{"formula": "carbon-depositing step CCHCHCHC* → CHCHCHC* + C* on the (0001) face of ruthenium", "xc": "RPBE//rev-vdW-DF2", "activation barrier from the adsorbed reactant [eV]": 1.67}
{"formula": "dissociation of adsorbed AlHCl into adsorbed AlH and Cl on Ir(111)", "xc": "rev-vdW-DF2", "remark": "this method missed its lab check; a bond is so stretched that an adsorbate may be little more than its pieces; the barrier may be far too high, as the path may not begin at the reactant's lowest pose", "activation barrier from the adsorbed reactant [eV]": 1.38}
{"formula": "scission of SiH₃I* into SiH₂I* and H* on the (011) face of PtSi terminated by Si (axes b < a < c)", "xc": "optB88-vdW//rev-vdW-DF2", "remark": "the same calculation in rev-vdW-DF2 missed its lab check", "activation barrier from the adsorbed reactant [eV]": 0.42, "energy of the transition state relative to the gas-phase reactant [eV]": -0.11}
{"formula": "reaction Al(C2H5)2(dmap)* → Al(C2H5)(dmap)* + C2H5* on Al/Ni-terminated NiAl(110)", "case": "dmap: 1-dimethylamino-2-propoxide", "xc": "RPBE//rev-vdW-DF2", "remark": "the reactant is unbound in this method, so this means little", "activation barrier from the adsorbed reactant [eV]": 0.35}